LiNiO6I (space group P312) / hybrid DFT (HSE06) / electron band mass: 2.17 m0
WS2 (space group P-6m2) / r2SCAN+D3(BJ) / electron band mass: 0.64 m0
ordered GaTe0.25S0.75 (space group Pm) / rev-vdW-DF2 / electron band mass: 0.18 m0
Na3CaYSe4 (space group P-43m) / DFT (PBEsol) / electron band mass: 0.37 m0
rocksaline MgMoN2, uniaxial strain ∥ [11-20]: +1% / hybrid DFT (HSE06) / electron band mass: 0.50 m0
Pb3In2O6 (space group I4/mmm) / DFT (PBEsol) / electron band mass: 0.45 m0
ZrMo2O8 (space group P-3m1), uniaxial strain ∥ [1-100]: +2% / rev-vdW-DF2 (remark: doubtful) / electron band mass: 0.86 m0
C2H6O6 (space group P21/c) / r2SCAN+D3(BJ) / electron band mass: 3.68 m0
cubic PbTiO3 (space group Pm-3m) / DFT (PBEsol) (remark: doubtful) / electron band mass: 0.65 m0
Mg2AgGaTe3Se (space group Cc) / DFT (r2SCAN) / electron band mass: 0.16 m0
LiTiNO (space group Pmmn) / DFT (PBEsol) (remark: doubtful) / electron band mass: 0.82 m0
CS14 (space group R-3m), under 1 GPa pressure / r2SCAN+D3(BJ) / electron band mass: 0.53 m0
chalcopyrite-type ZnGeP2, (110) biaxial strain, ε = -0.5% / DFT (PBEsol) / electron band mass: 0.35 m0
rutile SnO2 (space group P4_2/mnm), (100) biaxial strain, ε = -3% / DFT (PBEsol) / electron band mass: 0.22 m0 [lab value: unstrained SnO2 (P42/mnm): electron mass = 0.3 m_e (density-of-states)]
ordered Cd0.25Mg0.5Zn0.25S (space group P3m1) / optPBE-vdW / electron band mass: 0.22 m0
In2SeS, sheet / DFT (PBEsol) / electron band mass: 0.21 m0
CSe2 (space group Pa-3), at 0.5 GPa / r2SCAN+rVV10 / electron band mass: 1.62 m0
ordered Mg0.25Cd0.75Se0.75Te0.25 (space group Amm2), at the lattice parameters of MgZn3Se3Te / r2SCAN-L (remark: doubtful: a control may not isolate what it is meant to, or may not be quite as described) / electron band mass: 0.15 m0
Sr5Se4Te (space group I4/m) / SOGGA (remark: doubtful) / electron band mass: 0.36 m0
Zr2TiS3Se3 (space group R3) / DFT (r2SCAN) / electron band mass: 0.65 m0
Ag2HfSO6 (space group Fm-3m) / mBJ / electron band mass: 0.53 m0
cinnabar (HgS) (space group P3_221) / HSE06+D3 (remark: doubtful: two programs disagree under rev-vdW-DF2) / electron band mass: 0.54 m0 [lab value: HgS (sphalerite, F-43m): electron mass = 0.045 m_e]
C8H12S4 (space group P-1), under 1.5 GPa pressure / rVV10 (remark: doubtful) / electron band mass: 1.93 m0
MgBeSe2 (space group I-42d) / DFT (LDA) / electron band mass: 0.38 m0
Mg3Cd2HgSe6 (space group P3m1), under 4 GPa pressure / TASK / electron band mass: 0.22 m0
MgAlInGeO6 (space group R3), at the lattice parameters of MgAlInSnO6 / DFT (r2SCAN) / electron band mass: 0.28 m0
ordered MoSSe0.5Te0.5, nanosheet, +0.8% in-plane biaxial strain / DFT (PBEsol) / electron band mass: 0.54 m0
Ba3SnO4 (space group Amm2) / DFT (r2SCAN) (remark: doubtful: two programs disagree under PBEsol) / electron band mass: 1.14 m0
Ba2CdO3 (space group I4/mmm) / HSE12 / electron band mass: 0.39 m0
SrSnSe2 (space group Pmc21) / vdW-DF / electron band mass: 0.19 m0
BaAlGeH (space group P3m1), +1.5% uniaxial strain along [0001] / TASK / electron band mass: 0.45 m0
Ba4GeBr10 (space group I4/m) / DFT (r2SCAN) / electron band mass: 1.56 m0